First-principles data

[PBEsol on HSE06 geometries] anatase TiO2 [I41/amd], substitutional iron on the titanium site (FeTi), charge -2, spin 2, about D2d symmetry, nucleus: Ti with 6 O at 1.87 to 2.02 Å, 3.02 Å from the atom with the most spin, mean of 4 alike (remark: not checked against measurements): quadrupole coupling eQVzz/h of ⁴⁷Ti = 2.55 MHz
[r²SCAN+rVV10] TiCl4 adsorbed on bare α-Al2O3(1-102), coverage 0.82 per nm², intact: net Bader charge on the adsorbate = -0.46 e, vacuum level shift on adsorption = 0.95 eV
[rev-vdW-DF2] the reaction HCOOH* → COOH* + H* on Mo(111) (remark: this method missed its lab check): activation barrier from the adsorbed reactant = 0.38 eV, energy of the transition state relative to the gas-phase reactant = -1.34 eV
[r²SCAN+rVV10] bare ruthenium(0001), reaction Ru(dmpd)2 → C14H21Ru* + H* (by C-H scission; Ru(dmpd)2 = bis(2,4-dimethylpentadienyl)ruthenium), 1.01 nm² cell (remark: crowded by its periodic images): C-H distance at the transition state (a bond that the reaction breaks) = 1.42 Å, lower bound on the transition state's imaginary frequency = 686 cm-1, zero-point correction to the transition-state energy (relative to the separated reactants) = -0.39 eV